compound & space group & theory & result \\
\hline
Y2Fe2CoIr & C2/m & DFT (r2SCAN) & self-consistent r2SCAN anisotropy field 11.1 T; self-consistent r2SCAN magnetic hardness parameter 2.83; self-consistent r2SCAN energy-product limit 95 kJ/m³; magnetisation μ_0M computed with the r²SCAN functional 0.69 T \\
Y2W2Fe3Co12 & R-3m & DFT (r2SCAN) & self-consistent r2SCAN anisotropy field 2.4 T; self-consistent r2SCAN magnetic hardness parameter 1.00; self-consistent r2SCAN energy-product limit 275 kJ/m³; magnetisation μ_0M computed with the r²SCAN functional 1.18 T \\
Fe$_{4}$CoBe$_{2}$Si & I4/mcm & DFT (r2SCAN) & self-consistent r2SCAN anisotropy field 0.3 T; self-consistent r2SCAN magnetic hardness parameter 0.32; self-consistent r2SCAN energy-product limit 313 kJ/m³; magnetisation μ_0M computed with the r²SCAN functional 1.57 T \\
Fe$_{4}$CoPd$_{6}$Pt$_{7}$ & Amm2 & DFT (r2SCAN) & self-consistent r2SCAN anisotropy field 2.9 T; self-consistent r2SCAN magnetic hardness parameter 1.26 \\
Fe$_{6}$C & P-3m1 & DFT (r2SCAN) & self-consistent r2SCAN anisotropy field 2.1 T; self-consistent r2SCAN magnetic hardness parameter 0.67; self-consistent r2SCAN energy-product limit 1088 kJ/m³; magnetisation μ_0M computed with the r²SCAN functional 2.34 T \\
Fe3Pd2Pt & P4/mmm & DFT (r2SCAN) & self-consistent r2SCAN anisotropy field 5.8 T; self-consistent r2SCAN magnetic hardness parameter 1.39; self-consistent r2SCAN energy-product limit 449 kJ/m³; magnetisation μ_0M computed with the r²SCAN functional 1.50 T \\
Mn$_{5}$Ir$_{3}$ & Cmmm & DFT (r2SCAN) & self-consistent r2SCAN anisotropy field 27.6 T; self-consistent r2SCAN magnetic hardness parameter 6.07; self-consistent r2SCAN energy-product limit 28 kJ/m³; magnetisation μ_0M computed with the r²SCAN functional 0.37 T \\
Y$_{4}$Co$_{19}$Ir & Imm2 & DFT (r2SCAN) & self-consistent r2SCAN anisotropy field 10.9 T; self-consistent r2SCAN magnetic hardness parameter 2.25; self-consistent r2SCAN energy-product limit 232 kJ/m³; magnetisation μ_0M computed with the r²SCAN functional 1.08 T \\
Fe$_{7}$OsPt$_{8}$ & I4/mmm & DFT (r2SCAN) & self-consistent r2SCAN anisotropy field 22.8 T; self-consistent r2SCAN magnetic hardness parameter 2.95; self-consistent r2SCAN energy-product limit 343 kJ/m³; magnetisation μ_0M computed with the r²SCAN functional 1.31 T \\
Fe$_{2}$OsAl & P4/nmm & DFT (r2SCAN) & self-consistent r2SCAN anisotropy field -32.2 T; self-consistent r2SCAN magnetic hardness parameter 0.00; self-consistent r2SCAN energy-product limit 0 kJ/m³; magnetisation μ_0M computed with the r²SCAN functional 1.17 T \\
MnCr$_{2}$VTe$_{6}$ & R-3 & DFT (r2SCAN) & self-consistent r2SCAN anisotropy field 16.9 T; self-consistent r2SCAN magnetic hardness parameter 3.94; self-consistent r2SCAN energy-product limit 59 kJ/m³; magnetisation μ_0M computed with the r²SCAN functional 0.54 T \\
Fe6SiP2 & P-6 & DFT (r2SCAN) & self-consistent r2SCAN anisotropy field 2.2 T; self-consistent r2SCAN magnetic hardness parameter 0.90; self-consistent r2SCAN energy-product limit 357 kJ/m³; magnetisation μ_0M computed with the r²SCAN functional 1.34 T \\
FeIrGa & Pnma & DFT (r2SCAN) & self-consistent r2SCAN anisotropy field 15.4 T; self-consistent r2SCAN magnetic hardness parameter 2.84; self-consistent r2SCAN energy-product limit 179 kJ/m³; magnetisation μ_0M computed with the r²SCAN functional 0.95 T \\
Fe$_{4}$C & P6$_{1}$22 & DFT (r2SCAN) & self-consistent r2SCAN anisotropy field 2.4 T; self-consistent r2SCAN magnetic hardness parameter 0.76; self-consistent r2SCAN energy-product limit 904 kJ/m³; magnetisation μ_0M computed with the r²SCAN functional 2.13 T \\
Mn$_{2}$SnBi & Pnma & DFT (r2SCAN) & self-consistent r2SCAN anisotropy field 12.3 T; self-consistent r2SCAN magnetic hardness parameter 2.58; self-consistent r2SCAN energy-product limit 171 kJ/m³; magnetisation μ_0M computed with the r²SCAN functional 0.93 T \\
La$_{2}$Fe$_{11}$Ir$_{6}$ & R-3m & DFT (r2SCAN) & self-consistent r2SCAN anisotropy field -3.0 T; self-consistent r2SCAN magnetic hardness parameter 0.00; self-consistent r2SCAN energy-product limit 0 kJ/m³; magnetisation μ_0M computed with the r²SCAN functional 1.38 T \\